Simulation summary

Compound	Case	Theory	Remark	Result
Al(N(CH3)2)2Cp adsorbed on Al-terminated D023-ZrAl3(110)	-	rev-vdW-DF2	this method missed its lab check	formation energy E_f with respect to Al(N(CH3)2)2Cp(g) -3.08 eV; energy of formation from Al(s), CH4(g), NH3(g) and H2(g) 6.15 eV
aqueous conversion of [WO2(C2H3O2)2(OH)(H2O)]⁻ (distorted octahedral, singlet, ligand bound by 2 carboxyl O) to [WO3(C2H3O2)(C2H4O2)]⁻ (octahedral, singlet, ligand bound by 3 carboxyl O, protonated at carboxyl O)	balanced by liquid water; ligand, in any protonation state: acetate	LC-ωPBE-D3(BJ)/SMD//B3LYP-D4 with no outer waters	not checked against measurements	standard Gibbs energy change (ΔG°, 25 °C) -3.2 kJ mol⁻¹